| Formula | Space group | System | Theory | Result |
|---|---|---|---|---|
| Sc5ZrIn4 | P4/mmm | - | vdW-DF3-opt1 | density of states within about 0.2 eV of the Fermi level 0.835 states/eV per atom |
| As1 Au1 Te1 | P2₁/c | (0 0 1) face, 12.9 Å slab | HSE06 | density of states within about 0.2 eV of the Fermi level 0.226 states/eV per atom |
| Al1 Co1 Ta4 | P4/mcc | (1 1 0) face, 8.8 Å slab | r²SCAN+rVV10 | density of states within about 0.2 eV of the Fermi level 1.080 states/eV per atom |
| Co2Ni2Cu | - | (10-10) film, about 8 Å thick (on the ordered crystal's own axes) | HSE06 | density of states within about 0.2 eV of the Fermi level 0.245 states/eV per atom; spin polarisation near the Fermi level -10.39 %; largest spin moment on one atom 2.220 μB |